Simulation summary

compound  symmetry  case  functional  remark  result
CaCoMnGe2  I-4m2  neutral Co vacancy, 25-atom cell  r2SCAN  -  maximum atom-resolved spin moment 3.470 μB
monoclinic Cu6Mg6Ca  C2/m  neutral Mg vacancy defect (VMg) (site 3 of 3), 26-atom cell  r2SCAN  -  density of states within about 0.4 eV of the Fermi energy 0.391 states/eV per atom
rhombohedral GaAl3Mg2O8  R-3m  -  PBEsol  -  static dielectric constant κ 8.7
cubic Ag7Cu5Ti4  P-43m  -  MACE-MPA-0 (machine-learned potential)  -  highest Gamma-point phonon wavenumber of the calculated cell 210.3 cm-1
Hf2ZrNi  P4/mmm  -  PET-OMat-S (machine-learned potential)  -  ΔEf -0.22 eV/atom
orthorhombic Zn4Pt3La2Mg  C222  Hg at the Zn position (HgZn) (site 1 of 3), 1 in 12  optPBE-vdW  -  density of states within about 0.4 eV of the Fermi energy 0.525 states/eV per atom
hexagonal Ni7Ta  P-6m2  -  r2SCAN  -  density of states within about 0.4 eV of the Fermi energy 1.411 states/eV per atom
tetragonal CoMoTi2  P4/mmm  -  r2SCAN  -  magnetic moment 0.12 Bohr magnetons per atom
rhombohedral CuFeO3(0001) slab  R-3  9.1 Å film  r²SCAN+rVV10  not the ground state; doubtful: it includes the strain energy of another functional's geometry  surface energy γ 0.82 J/m2
Rb2AuCuTe2  -  (100) film, about 8 Å thick (on the ordered crystal's own axes), with K for the outermost Rb  HISS  -  freestanding-film absorptance A(193 nm) 12.37 %
orthorhombic VZnO3(010) slab  Cmcm  5.1 Å film  HSE06  -  average distance from each atom to its closest neighbor 1.811 Å; separation of the film's two opposite outermost atomic planes 4.674 Å; shortest interatomic distance 1.570 Å
orthorhombic FeZr3  Cmcm  -  r²SCAN+rVV10  -  density of states within about 0.2 eV of the Fermi energy 1.100 states/eV per atom